First-principles data

With HISS, we obtain for oxygen vacancy with incorporated nitrogen near the interface between amorphous Al2O3 and the amorphous SiO2 beneath it (0.6 angstroms inside the Al2O3 (amorphous) from interface 1) (remark: one site in one model; shallow levels aren't counted; includes a wider rearrangement of the stack) a stable charge with the Fermi level at the VBM of amorphous Al2O3 of 2 e and a stable charge with the Fermi level at the CBM of amorphous Al2O3 of -1 e.

With ωB97X-D3(BJ), we obtain for gaseous (COF)2 (name: oxalyl fluoride) a zero-point energy of 0.646 eV, a lowest harmonic wavenumber of 44 cm-1 and a highest harmonic wavenumber of 1958 cm-1.

Calculations on the Ca–Ge pair (neutral atoms, isolated) (lowest electronic state found, relative to the separated-atom limit) with scalar-relativistic LDA (remark: not checked against measurements) yield an interaction energy (0.2 Å apart) of 11688.3 eV, an interaction energy (0.25 Å apart) of 7119.7 eV, an interaction energy (0.3 Å apart) of 4603.3 eV, an interaction energy (0.35 Å apart) of 3146.4 eV, an interaction energy (0.4 Å apart) of 2252.8 eV and an interaction energy (0.45 Å apart) of 1638.9 eV.

With r2SCAN + SOC, we obtain for hexagonal La7Pt3 (P63mc) (geometry optimized at the r²SCAN level) a ballistic conductance per area (across the (0001) plane) of 0.238 ×10¹⁵ S/m², a ballistic conductance per area (across the (10-10) plane) of 0.171 ×10¹⁵ S/m², a ballistic conductance per area (across the (11-20) plane) of 0.174 ×10¹⁵ S/m² and a ballistic conductance per area (across the (10-11) plane) of 0.218 ×10¹⁵ S/m².

Calculations on the reaction AlCpCl2* → AlCpCl* + Cl* on Al/Rh-terminated RhAl(110) with RPBE//rev-vdW-DF2 yield an activation barrier from the adsorbed reactant of 0.30 eV and an energy of the transition state relative to the gas-phase reactant of -0.59 eV.

With r2SCAN+rVV10, we obtain for the etch step HCl(g) → Cl (on 3 Y) + H (on 1 O) (HCl splitting its H-Cl bond, starting over Y and O) on bare (111)-oriented bixbyite Y2O3 surface (simulation box with 1.94 nm² in-plane area) (remark: charges from the smooth valence density) a total Bader charge of the atoms that came from the gas (with the products adsorbed) of -0.16 e.

Calculations on a Zn atom (bonded to 4 O; 3.67 Å from the defect) at interstitial H (charge -1; as H on metal; nearest metals Zn at 1.6 Å, In at 2.1 Å, Zn at 2.5 Å, Ga at 2.5 Å and Zn at 3.2 Å) in In-Ga-Zn oxide (amorphous, 2:1:2 metal atomic ratio) with DFT (r2SCAN) (remark: not checked against measurements; a learned potential made the glass; usually not the lowest form at this charge; includes a lasting rearrangement of the glass; without the cell's charged background, about 0.2 eV higher per unit of positive charge; with the core hole its sign may differ) yield an initial-state Zn 1s binding-energy shift (relative to its element's mean in the defect-free film) of 0.19 eV and an initial-state Zn 1s binding-energy shift (relative to the same atom without the defect) of -0.01 eV.

With r2SCAN+rVV10, we obtain for the reaction Si-H + H2 → Si-H + H2 of one molecule with one Si-H bond in amorphous Si44N62H26 (a model of SiN:H at 20 at.% H concentration) (at one 1.47 Å bond picked as typical, with the attacked Si bonded to 1 H and 3 N, and the leaving H to 1 Si, in the product) (remark: the glass is a bond-switching model) a Bader charge of the attacked Si of 2.97 e and a Bader charge of the molecule's attacking H of -0.68 e.